monoclinic ZrO2 (space group P21/c), Ge on Zr's site next to Ge on Zr's site, charge 0, atom: Ge with 6 O at 1.87 to 2.28 Å, part of the defect by DFT (r2SCAN) => ground-state q$_{Bader}$(Ge) 2.49 e
bare Ge(100) slab with p(2×2) dimer buckling, surface Ge atom (bonded to 3 Ge, and to O of the adsorbate; 0.7 Å below the adsorbate-free surface's top heavy atom) beside intact adsorbed CF3COOH, adsorbate coverage of 0.78 per nm² by r2SCAN on r2SCAN+rVV10 geometries => ground-state partial charge on Ge from Bader analysis 0.48 e, q$_{Bader}$(Ge) with the core hole (hole charge included) 0.27 e